{"formula": "hexagonal KSc(SeO₃)₂", "sg": "P6₃mc, No. 186", "xc": "r2SCAN shifted to the HSE06 gap", "zero-frequency electronic refractive index": 1.78, "electronic part of the relative permittivity (ε_el)": 3.18, "optical constant n at 589 nm": 1.81, "double refraction at long wavelengths": 0.160, "birefringence at 589 nm": 0.172, "Abbe number": 38}
{"formula": "rhombohedral BaMgPdAu", "sg": "R3m, No. 160", "xc": "r2SCAN", "imaginary part of the interband dielectric function at 3 eV": 8.0, "imaginary part of the interband dielectric function at 5 eV": 3.1}
{"formula": "orthorhombic Ni₅Ru", "sg": "Cmmm, No. 65", "xc": "r2SCAN", "ΔE_f [eV atom⁻¹]": 0.06}
{"formula": "FeSnF6·6H2O", "sg": "R-3", "xc": "r2SCAN+U+rVV10", "number of electrons in occupied 3d states per Fe atom": 6.2, "normalized first moment of the occupied Fe 3d projected density of states about the VBM [eV]": -3.10, "number of electrons in occupied 5s states per Sn atom": 0.5, "normalized first moment of the occupied Sn 5s projected density of states about the VBM [eV]": -9.63, "number of electrons in occupied 5p states per Sn atom": 0.7, "normalized first moment of the occupied Sn 5p projected density of states about the VBM [eV]": -7.14}